crystal  symmetry  system  theory  remark  result  measured
ZnCuAs  F-43m  Cd_Zn, substituted fraction x = 1/8  DFT (LDA)  doubtful: it includes the strain energy of another functional's geometry  energy of substitution 0.35 eV  -
SnGeSi4  P-3m1  neutral Ge_i, 36-atom supercell, elemental reference states  DFT-HSE06  doubtful: it includes the strain energy of another functional's geometry  E_form 3.26 eV  -
AlCo2Ru  -  (110) slab, ca. 8 Å thick, outermost aluminum exchanged for titanium  DFT-PBEsol  -  workfunction 4.67 eV  -
PbMgSe2 (100) surface  C2/m  d_slab = 16.2 Å  DFT-PBEsol  -  CBM depth below vacuum 3.53 eV  -
Sc3YSb3Te  Amm2  -  DFT-r2SCAN  -  electronic density of states near the Fermi level (within about 0.4 eV) 0.333 states/eV per atom; E_mix (ref. Sc4Sb3Te and Y4Sb3Te, both Cmmm) 12.04 meV/atom  -
Al4Ga2N5P  P3m1  neutral P_Al (site 4 of 4), 36-atom supercell, elemental reference states  vdW-DF2  doubtful: it includes the strain energy of another functional's geometry  E_form 6.16 eV  -
Mn2TaGe  P4/mmm  -  DFT-PBEsol  -  a 4.085 Å; lattice parameter c 3.070 Å  -
ZnY6GeN8  P-42m  neutral Zn_Y (site 3 of 3), 32-atom supercell, elemental reference states  DFT-HSE06  doubtful: it includes the strain energy of another functional's geometry  E_form 5.32 eV  -
In2AgNaTe4  I-4  K_Na, substituted fraction x = 1/4  N12  -  theoretical widest gap in the density of states around EF 0.614 eV; theoretical HOMO-LUMO energy gap ΔEHL 0.614 eV  -
Cu3Mg2Ge  R-3m  neutral V_Ge, 24-atom supercell, elemental reference states  PET-OMat-S (machine-learned potential)  -  E_form 1.14 eV  -
VRu2Zn  P4/mmm  Hf substituting for V, 25% Hf  vdW-DF3-opt1  -  electronic density of states near the Fermi level (within about 0.4 eV) 0.779 states/eV per atom  -
CaYPt2  -  (110) film, about 10 Å thick (on the ordered crystal's own axes), with Cd for the outermost Ca  DFT-PBEsol  doubtful  electronic density of states near the Fermi level (within about 0.2 eV) 0.471 states/eV per atom  -
Zn4Cd3Te7  R3m  neutral V_Te (site 6 of 7), 42-atom supercell, elemental reference states  r²SCAN+SOC  doubtful: it includes the strain energy of another functional's geometry  E_form 2.64 eV  -
V2Mg3O8  Cmce  Ir_V, substituted fraction x = 1/4  DFT-HSE06  -  theoretical widest gap in the density of states around EF 2.756 eV; theoretical HOMO-LUMO energy gap ΔEHL 2.756 eV  undoped V2Mg3O8 (Cmce): optical gap 3.85 eV (fundamental absorption boundary, optical absorption)
LuH2Br  -  neutral V_Br in a sheet, simulation box of 32 atoms  DFT-HSE06  -  CBM depth below vacuum 3.24 eV  -
orthorhombic LaTiO3  Pnma  Pt substituting for Ti, 1 in 8  vdW-DF-cx  -  electronic density of states near the Fermi level (within about 0.4 eV) 0.453 states/eV per atom  -
Ni8LaSr3  R3m  -  DFT-r2SCAN  -  calculated density 7.307 g/cc; average nearest-neighbor distance ⟨dNN⟩ 2.724 Å; a 5.196 Å; lattice parameter c 25.41 Å; average distance d_avg from Sr to the 16 nearest atoms 3.082 Å  -
ZnPt14V  P4/mmm  neutral O_i, simulation box of 32 atoms  r²SCAN+D3(BJ)-ATM  -  electronic density of states near the Fermi level (within about 0.4 eV) 0.948 states/eV per atom  -
ZnNi6Fe  P4/mmm  neutral V_Ni (next to 4 Fe and 8 Ni), 32-atom supercell, elemental reference states  SevenNet-l3i5 (machine-learned potential)  -  E_form 1.34 eV  -
Mn2InBiO6  R3  Sn_Bi, substituted fraction x = 1/4  DFT-HSE06  -  theoretical widest gap in the density of states around EF 0.729 eV; theoretical HOMO-LUMO energy gap ΔEHL 0.729 eV; M_tot per cell 33 Bohr magnetons; max. atomic spin moment ms 4.442 Bohr magnetons  -
ZrHf7N8  P-1  O_N (site 3 of 4), substituted fraction x = 1/16  DFT-r2SCAN  -  energy of substitution -0.99 eV  -
FeRaTeO6  P312  -  DFT-r2SCAN  -  theoretical widest gap in the density of states around EF 0.906 eV; theoretical HOMO-LUMO energy gap ΔEHL 0.906 eV  -
Pb4SeTe3  Pmmm  Ga_Pb (site 2 of 3), substituted fraction x = 1/16  r²SCAN+SOC  doubtful: it includes the strain energy of another functional's geometry  energy of substitution 0.86 eV  -
NiRu2Sc3 (110) surface  P4/mmm  d_slab = 9.0 Å  DFT-HSE06  doubtful: it includes the strain energy of another functional's geometry  surface energy σ 2.03 J/m^2  -